Calculated properties

surface reaction MoCl5_ads → MoCl4_ads + Cl_ads on single-crystal Mo(110); r2SCAN+rVV10//rev-vdW-DF2 (remark: the same calculation in rev-vdW-DF2 missed its lab check; the path may rise further; it probably has a faster way to split; only an estimate, as no saddle converged; further bonds break past the saddle); ETS − EIS, with the adsorbed reactant as initial state 0.11 eV; ETS relative to the gas-phase reactant -6.84 eV
reaction Ti(N(CH3)2)2(NH3)* → Ti(N(CH3)2)2* + NH3* on N/Ti-terminated TiN(100); optB88-vdW//rev-vdW-DF2 (remark: the same calculation in rev-vdW-DF2 missed its lab check); ETS − EIS, with the adsorbed reactant as initial state 0.55 eV
the reaction CH3C(CH)C(CH2)CH3* → CH3C(C)C(CH2)CH3* + H* on Ru(10-15); rev-vdW-DF2 (remark: this method missed its lab check); ETS − EIS, with the adsorbed reactant as initial state 0.21 eV
loss of one I atom from adsorbed SiBrI2 to the surface, forming SiBrI* and I*, on Si-terminated MoSi2(112) in the tetragonal phase; optB88-vdW//rev-vdW-DF2 (remark: the same calculation in rev-vdW-DF2 missed its lab check; the surface itself rearranges); ETS − EIS, with the adsorbed reactant as initial state 0.36 eV
reaction SiCl3CH3* → SiCl2CH3* + Cl* on Si-terminated ZrSi2(021) (axes c < a < b); rev-vdW-DF2 (remark: this method missed its lab check; DFT didn't follow the whole path); ETS − EIS, with the adsorbed reactant as initial state 0.30 eV; ETS relative to the gas-phase reactant -0.10 eV
reaction Rh(acac)3* → Rh(CH3C(O)CHC(CH2)O)(acac)2* + H* on Rh(111) precovered with 3.8 CO per nm², 1.57 nm² cell, acac: acetylacetonate; rev-vdW-DF2 (remark: this method missed its lab check on clean surfaces' barriers; the barrier may be too high, as the path starts above the reactants' lowest state); ETS − EIS, with the adsorbed reactant as initial state 0.41 eV; ΔΔE_TS (covered − clean, each vs. gas phase) -0.51 eV
the reaction TaNF* → TaN* + F* on N-terminated ε-TaN(10-11); RPBE//rev-vdW-DF2; ETS − EIS, with the adsorbed reactant as initial state 1.01 eV
cleavage of nitrogen from surface-bound CH3C(CH2)(CH3)N, with CH3C(CH2)CH3 and N both staying adsorbed, on TaSi2(10-12) terminated by silicon; optB88-vdW//rev-vdW-DF2 (remark: the same calculation in rev-vdW-DF2 missed its lab check; the surface itself rearranges; the barrier may be far too high, as the path may not begin at the reactant's lowest pose); ETS − EIS, with the adsorbed reactant as initial state 0.73 eV
reaction Ti(CH3CH(CH3)O)* → Ti* + CH3CH(CH3)O* on Si-terminated C49-TiSi2(021) (axes a < c < b); rev-vdW-DF2 (remark: this method missed its lab check; the saddle has no imaginary mode on a rigid slab); ETS − EIS, with the adsorbed reactant as initial state 1.58 eV
step c-[C(CH3)(SiH)CHCHCHCH](ad) → c-[C(CH3)(Si)CHCHCHCH](ad) + H(ad) on the Si-terminated (011) facet of PtSi (b < a < c); rev-vdW-DF2 (remark: this method missed its lab check); ETS − EIS, with the adsorbed reactant as initial state 0.45 eV
the reaction Sc(C2H5)Cl2* → ScCl2* + C2H5* on Al/Sc-terminated Al3Sc(111); optB88-vdW//rev-vdW-DF2 (remark: the same calculation in rev-vdW-DF2 missed its lab check; a stray imaginary mode, so a lower structure may lie near); ETS − EIS, with the adsorbed reactant as initial state 0.61 eV
Mo(NH)F3* → MoF3* + NH* on the Mo/N-terminated β-Mo2N(001) surface; optB88-vdW//rev-vdW-DF2 (remark: the same calculation in rev-vdW-DF2 missed its lab check); ETS − EIS, with the adsorbed reactant as initial state 1.59 eV